Calculated properties

compound; space group; functional; transverse wave speed c_T in a polycrystalline solid [km s⁻¹]; Debye temperature from elastic wave velocities [K]
VSn₃O₈; No. 71; DFT (PBEsol); 3.803; 559.2
Sr₂ZnPbS₄; No. 10; DFT (PBEsol); 2.174; 250.5
Ta4NbMo; Amm2; MACE-MPA-0 (machine-learned potential); 1.718; 222.1
Rb₂AcLaSe₄; No. 10; DFT (PBEsol); 1.910; 194.8
CsRhF₆; No. 148; DFT (PBEsol); 1.134; 144.1
TaNbSb₂O₁₀; No. 38; HISS; 2.740; 358.4
Cs₂KLa₃Te₅Se; No. 1; PET-MAD-S 1.6 (machine-learned potential); 1.813; 174.0
SrZrGe₂O₇; No. 5; DFT (PBEsol); 3.171; 439.8
Cs₂Li₂Cd₂Se₃S; No. 5; DFT (PBEsol); 1.780; 196.6
GaAl₆P₄As₃; No. 160; DFT (PBEsol); 3.685; 439.6
Cd₃HgZn₂Se₆; No. 8; Stillinger-Weber (force field); 2.124; 238.3
WPd₂; No. 71; hybrid DFT (HSE06); 2.831; 384.6
CdPbSe₂; No. 12; PET-OMAD-S (machine-learned potential); 1.733; 196.8
Cu₂HgIn₂Se₄S; No. 8; PET-OMAD-S (machine-learned potential); 1.758; 203.5
Mg₃CdGe₈; No. 166; DFT (PBEsol); 2.113; 255.1
ScHgGaAl; No. 47; DFT (PBEsol); 2.523; 318.6
Mg₂Si₂P₃As; No. 5; DFT (PBEsol); 3.388; 407.1
FrTlIBr; No. 10; DFT (PBEsol); 0.987; 92.15
AgBiSBr2; Cmcm; DFT (r2SCAN); 1.567; 175.3
CsNO₂ (caesium nitrite); No. 5; DFT (PBEsol); 1.053; 122.3
MgZn₃STeSe₂; No. 25; PET-OMAD-S (machine-learned potential); 2.197; 255.1
NbVO₅; No. 40; hybrid DFT (HSE06); 1.960; 243.8
SnGeS4; P21; PET-MAD-S 1.6 (machine-learned potential); 1.577; 174.1
KNaLi₂Be₄Sb₄; No. 12; DFT (r2SCAN); 2.637; 312.4